DFT results

With TASK, we obtain for an O vacancy with added 2 H near the interface of amorphous Al2O3 on β-Ga2O3(-201) (1.1 Å into the amorphous Al2O3 from interface 1) (remark: one site in one model; shallow levels aren't counted; the passivant doesn't stay bonded at the defect; a nearby site is lower; a lower state of another sort isn't counted; includes a wider rearrangement of the stack; its depth differs with its charge) a stable charge with the Fermi level at the VBM of β-Ga2O3 of 4 e and a stable charge with the Fermi level at the CBM of β-Ga2O3 of 2 e.